DFT results

CdI2-type HfS<sub>2</sub>, Ge-for-S substitution (GeS) by DD-RSH-CAM => distance from the Ge atom to its nearest neighbour, Hf (charge -2) 2.61 Å, displacement of the Ge atom from the lattice site (charge -2) 0.32 Å